First-principles data

vdW-DF3-opt1 predicts that Zn2HgCdTe2Se2 [P2] has a highest zone-center phonon frequency of the computed cell of 192.7 cm^-1.
DFT (r2SCAN) predicts that Cd5Se3Te2 [Imm2] (+1.6% biaxial strain in the (010) plane, other dimensions held) has a wavenumber of the lowest-lying optical phonon at the Brillouin zone centre (negative if imaginary) of 31.46 cm^-1.